DFT results

Cd2 Se3 Sn1 [P-3m1, #164], neutral Sn self-interstitial (Sn_i), 24-atom host supercell, chemical potentials taken from the elemental phases / r²SCAN (remark: doubtful: it includes the strain energy of another functional's geometry) / ΔEf: 3.1 eV